DFT results

compound & space group & functional & electronic density of states at the Fermi level N(E$_{F}$) [per eV per atom] \\
\hline
ZrTiSe & P4/nmm & DFT-r2SCAN & 0.47 \\
CaScNi2As2 & P63/mmc & DFT-r2SCAN & 0.39 \\
La$_{3}$Au & Pnma & DFT-r2SCAN & 0.91 \\
Mg6PtGa & I4/mmm & DFT-r2SCAN & 0.30 \\
YMnFeB2 & I-4m2 & DFT-r2SCAN & 0.43 \\
CaPd2Sb2 & P4/nmm & DFT-r2SCAN & 0.42 \\
La$_{2}$IrPdP$_{2}$ & P$\bar{6}$m2 & DFT-r2SCAN & 0.35 \\
Y$_{2}$Pd$_{5}$Cu$_{5}$ & Pmmm & DFT-r2SCAN & 0.34 \\